Simulation summary

Within PBEsol, the band of the O-H stretch of OH bonded to Mo (one mode per cell) at the reacting site after the step O-MoCl3(OH)* + H2O → O-MoCl2(OH)2* + HCl (earlier: MoCl5 binds at O-H and loses Cl as HCl, then H2O replaces the grafted group's Cl with OH, releasing HCl) on α-cristobalite SiO2(101) surface with 4.9 single silanol groups per nm² (1.6 nm² supercell) (remark: such values missed their lab check in r2SCAN+rVV10; the product may have lower forms) is found to have a harmonic vibrational frequency of 3584 1/cm.